Calculated properties

Compound  Symmetry  Case  Functional  Remark  Result
hexagonal ZrB2  P6/mmm, No. 191  Ca on the Zr site, rich limits set by the pure elements or spontaneous vacancies, ignoring other compounds  PBEsol on r2SCAN geometries  not checked against measurements; may not be converged with the cell's size  defect formation energy of dissolved Ca, Zr-rich chemical potentials, bulk Ca reference 2.68 eV; defect formation energy of dissolved Ca, B-rich chemical potentials, bulk Ca reference -0.56 eV
alpha-Al2O3  R-3c, No. 167  pair made of Hf on the Al site and the O self-interstitial, charge +2, C1 symmetry, local vibrational mode: the only one, mainly a stretch of O-O  r²SCAN  -  fractional contribution of the defect's oxygen atom to the kinetic energy of the mode 0.47; fractional contribution to the kinetic energy of the mode from one oxygen atom located 1.38 Å from the defect oxygen 0.46; polar angle θ of the displacement relative to c (defect O) 87 °
rutile (TiO2)  -  vanadium on the Ti site, charge 0, spin 1/2, about C2v symmetry, nucleus: Ti with 6 O at 1.90 to 2.01 Å, 2.92 Å from the atom with the most spin, mean of 2 alike  PBEsol on HSE06 geometries  not checked against measurements; its structure isn't quite that of the measured centre  ⁴⁷Ti quadrupolar coupling constant -16.4 MHz
alpha-quartz SiO2  -  pair made of Mg on the Si site and interstitial Na, charge -1, atom: O with 1 Si at 1.56 Å, 1 Mg at 1.93 Å and 1 Na at 2.14 Å, 1.9 Å from the defect  r2SCAN ΔSCF  such values missed their lab check  O 1s core-electron binding energy shift (ΔCEBE) relative to the pristine lattice -3.08 eV; initial-state O 1s binding-energy shift with respect to the pristine crystal -2.90 eV; ΔE_B(O 1s) due to final-state effects (vs. the pristine host) -0.18 eV
AlN(0001) with 3/4 ML of F (1 ML = one per top-layer Al atom)  -  surface F atom (bonded to Al, and to Si of the adsorbate; 0.1 Å below the adsorbate-free surface's top heavy atom) beside intact adsorbed SiCl4, coverage 1.00 per nm²  r2SCAN+rVV10  the slab has an unscreened polarization field; at best metastable, as a reacted form is lower; a bond of the surface opens  F-Al bond distance 1.86 Å; substrate–adsorbate bond distance d(F–Si) 1.67 Å
free-standing (111) slab of polar orthorhombic (Pca21) HfO2 with 5 cation layers  -  polar axis c, with 1 × (3 O replaced by 2 N) on each face per 45 Å² cell  one-shot HSE06 on r2SCAN+rVV10 orbitals and geometries  not checked against measurements; the k-mesh can miss a band edge  E_vac − E_CBM(bulk) at the positive polar face 0.39 eV; E_vac − E_CBM(bulk) at the negative polar face 1.87 eV
amorphous In-Ga oxide (In:Ga = 2:1)  -  In atom (bonded to 5 O at 2.04 to 2.28 Å), defect-free, quenched sample 8  LAK on r2SCAN geometries  such values missed their lab check, which had only other elements; a learned potential made the glass  ¹¹⁵In NQCC (C_Q) -184 MHz
tetragonal (P42/nmc) HfO2 with Y on 6.25% of the cation sites, Ce on 3.12% of the cation sites and compensating vacancies on 1.56% of the O sites  -  stress-free, one quasi-random Hf29Y2CeO63 cell  HSE06  not checked against measurements; the tetragonal cell is distorted, and is tetragonal only on average  short lattice constant of the pseudocubic cell 5.108 Å; second-longest pseudocubic lattice parameter 5.112 Å; largest of the three pseudocubic cell lengths 5.175 Å